Simulation summary

[PBEsol+DMFT] palladium niobium sulfide PdNb2S6 (C2/m), uniaxial strain ∥ [010]: +2%: calculated band gap = 0.00 eV
[PET-OMat-S (machine-learned potential)] intermetallic Ni5Al3 (P3m1): shear modulus (Hill average) = 53.47 GPa, Young's modulus (Hill average) = 143.0 GPa, elastic constant C11 = 208.3 GPa, elastic constant C12 = 112.4 GPa, elastic constant C13 = 96.41 GPa, elastic constant C33 = 297.9 GPa; vs expt.: Ni5Al3 (Cmmm): Young's modulus = 196 GPa
[MACE-MPA-0 (machine-learned potential)] intermetallic SrAg3Ga (I4mm) (remark: doubtful: it relaxed to a cell whose proportions differ from the given one's by over 8%): shear modulus (Hill average) = 10.62 GPa, Young's modulus (Hill average) = 29.54 GPa, elastic constant C11 = 63.55 GPa, elastic constant C12 = 25.97 GPa, elastic constant C13 = 44.60 GPa, elastic constant C33 = 53.88 GPa
[PET-OMAD-S (machine-learned potential)] Cu2HgS2SeSiTe (P1): volume = 21.5 Å³/atom
[PBEsol] intermetallic FeIr3 (Pm-3m), uniaxial strain ∥ [001]: +0.8%: net moment = 0.00 μB/atom
[r2SCAN] CdHgSeTe (P3m1): volume = 32.3 Å³/atom
[PBEsol] kotulskite (PdTe) (P63/mmc): elastic constant C13 = 86.08 GPa, elastic constant C33 = 174.2 GPa, elastic constant C44 = 21.27 GPa, Poisson's ratio (Hill average) = 0.405, longitudinal speed of sound in a polycrystal = 4.011 km/s, transverse speed of sound in a polycrystal = 1.603 km/s
[PBEsol] CuTa2O6 (P42/mnm): largest spin moment on one atom = 0.615 μB
[PBEsol] intermetallic FeAgCu2 (I-4m2): density = 9.391 g/cm³, mean distance to the nearest neighbour = 2.618 Å, lattice constant a = 3.752 Å, lattice constant c = 7.304 Å, mean distance from the Ag site to its 12 nearest neighbours = 2.630 Å
[HSE06] cadmium silicon arsenide (CdSiAs2) (Amm2) (remark: doubtful: it includes the strain energy of another functional's geometry): energy of formation = -0.04 eV/atom; vs expt.: CdSiAs2 (I-42d): formation enthalpy = -74.5 kJ/mol
[N12] CoCuAl (I4mm), at 8 GPa: density of states within about 0.2 eV of the Fermi level = 0.424 states/eV per atom, mean Fermi velocity = 4.327 10⁵ m/s
[rVV10] SnSeTe (Immm), at 4.5 GPa: lattice constant a = 3.829 Å, lattice constant b = 7.619 Å, lattice constant c = 12.81 Å, density = 5.782 g/cm³, mean distance to the nearest neighbour = 2.670 Å, mean distance from the Sn site to its 4 nearest neighbours = 2.706 Å